DFT results

r2SCAN+rVV10 run on α-cristobalite SiO2(101) slab with 3.7 HF nm⁻² adsorbed on its F-covered face (initially 4.9 F nm⁻²), reaction HF(g) → HF(surface, split or whole), surface unit cell of 1.63 nm² (remark: not checked against measurements; a rebuilt layer, which a real surface needn't reach) finished: mean reaction energy (from zero up to this coverage) = -0.58 eV, mean reaction energy (from 2.5 per nm² up to this coverage) = -0.51 eV
rev-vdW-DF2//r2SCAN+rVV10 run on (2×2)-O/Ru(0001) (1/4 ML O, hcp) with an additional 4.0 Cl nm⁻² adsorbed, reaction 1/2 Cl2(g) → Cl(surface), surface unit cell of 1.01 nm² (remark: r2SCAN+rVV10 missed its lab check; a rebuilt layer, which a real surface needn't reach) finished: mean reaction energy (from zero up to this coverage) = -2.12 eV
rev-vdW-DF2//r2SCAN+rVV10 run on initially bare Ir(111), after adsorbing 3.9 S per nm², reaction H2S(g) → S(surface) + H2(g), 0.76 nm² cell (remark: r2SCAN+rVV10 missed its lab check) finished: mean reaction energy (from zero up to this coverage) = -2.27 eV
RPBE//r2SCAN+rVV10 run on Cl adsorbed on clean Al(111), coverage 4.8 nm⁻², reaction 1/2 Cl2(g) → Cl(surface), surface unit cell of 0.83 nm² (remark: r2SCAN+rVV10 missed its lab check; a rebuilt layer, which a real surface needn't reach) finished: mean reaction energy (from zero up to this coverage) = -1.89 eV, mean reaction energy (from 3.6 per nm² up to this coverage) = -2.19 eV
RPBE//r2SCAN+rVV10 run on rearranged form of amorphous InGaZnO4 with OH, after replacing 3.4 OH per nm² by Br, reaction OH(surface) + 1/2 Br2(g) → Br(surface) + 1/2 O2(g) + 1/2 H2(g), 1.16 nm² cell (remark: not checked against measurements; a rebuilt layer, which a real surface needn't reach; one patch of a glass that a learned potential made) finished: mean reaction energy (from zero up to this coverage) = 1.14 eV
HSE06//r2SCAN+rVV10 run on Cl/AlN(10-10) with 13.0 Cl atoms nm⁻² adsorbed on the originally clean surface, reaction 1/2 Cl2(g) → Cl(surface), surface unit cell of 0.93 nm² (remark: not checked against measurements; a rebuilt layer, which a real surface needn't reach) finished: mean reaction energy (from zero up to this coverage) = -1.07 eV, mean reaction energy (from 8.6 per nm² up to this coverage) = -0.41 eV
rev-vdW-DF2//r2SCAN+rVV10 run on O adsorbed on clean Cu(111), coverage 4.6 nm⁻², reaction 1/2 O2(g) → O(surface), surface unit cell of 0.66 nm² (remark: r2SCAN+rVV10 missed its lab check) finished: mean reaction energy (from zero up to this coverage) = -1.66 eV, mean reaction energy (from 1.5 per nm² up to this coverage) = -1.67 eV
(RPA+rSE)@PBEsol//r2SCAN+rVV10 run on initially bare monoclinic ZrO2(-111), after adsorbing 3.0 HBr per nm², reaction HBr(g) → HBr(surface, split or whole), 1.33 nm² cell (remark: not checked against measurements; a rebuilt layer, which a real surface needn't reach; rSE may overbind here) finished: mean reaction energy (from zero up to this coverage) = -1.93 eV
HSE06//r2SCAN+rVV10 run on initially bare bixbyite In2O3(111), after replacing 1.7 O per nm² by 2 Br each, reaction O(surface) + 2 HBr(g) → 2 Br(surface) + H2O(g), 1.78 nm² cell (remark: not checked against measurements) finished: mean reaction energy (from zero up to this coverage) = -3.04 eV, mean reaction energy (from 0.6 per nm² up to this coverage) = -2.91 eV
r2SCAN+rVV10 run on β-Si3N4(0001) carrying OH at 6.0 per nm² and NH at 6.0 per nm², with 2.0 OH per nm² converted to F, reaction OH(surface) + HF(g) → F(surface) + H2O(g), surface unit cell of 1.50 nm² (remark: not checked against measurements; the starting surface has a lower form) finished: mean reaction energy (from zero up to this coverage) = -0.40 eV, mean reaction energy (from 0.7 per nm² up to this coverage) = -0.43 eV
rev-vdW-DF2//r2SCAN+rVV10 run on H-terminated Si(100)-(2×1), one H per dimer atom, after substituting F for 0.8 H per nm², reaction H(surface) + 1/2 F2(g) → F(surface) + 1/2 H2(g), surface unit cell of 1.18 nm² (remark: r2SCAN+rVV10 missed its lab check on metals) finished: mean reaction energy (from zero up to this coverage) = -3.69 eV
rev-vdW-DF2//r2SCAN+rVV10 run on Cl adsorbed on clean W(110), coverage 10.6 nm⁻², reaction Cl(g) → Cl(surface), surface unit cell of 0.85 nm² (remark: r2SCAN+rVV10 missed its lab check) finished: mean reaction energy (from zero up to this coverage) = -3.84 eV
HSE06//r2SCAN+rVV10 run on F/InP(110) with 8.2 F atoms nm⁻² adsorbed on the originally clean surface, reaction HF(g) → F(surface) + 1/2 H2(g), surface unit cell of 1.47 nm² (remark: r2SCAN+rVV10 missed its lab check on metals; a rebuilt layer, which a real surface needn't reach) finished: mean reaction energy (from zero up to this coverage) = -0.43 eV
RPBE//r2SCAN+rVV10 run on Cl adsorbed on clean Mo(110), coverage 10.7 nm⁻², reaction 1/2 Cl2(g) → Cl(surface), surface unit cell of 0.84 nm² (remark: r2SCAN+rVV10 missed its lab check) finished: mean reaction energy (from zero up to this coverage) = -1.93 eV, mean reaction energy (from 7.2 per nm² up to this coverage) = -1.03 eV
r2SCAN+rVV10 run on initially bare wurtzite ZnO(10-10), after replacing 1.5 O per nm² by 2 Cl each, reaction O(surface) + 2 HCl(g) → 2 Cl(surface) + H2O(g), 1.34 nm² cell (remark: not checked against measurements) finished: mean reaction energy (from zero up to this coverage) = -2.50 eV, mean reaction energy (from 0.7 per nm² up to this coverage) = -2.48 eV
RPBE//r2SCAN+rVV10 run on initially bare monoclinic HfO2(-111), after adsorbing 6.9 HCl per nm², reaction HCl(g) → HCl(surface, split or whole), 1.31 nm² cell (remark: not checked against measurements; a rebuilt layer, which a real surface needn't reach) finished: mean reaction energy (from zero up to this coverage) = -0.65 eV, mean reaction energy (from 5.3 per nm² up to this coverage) = 0.07 eV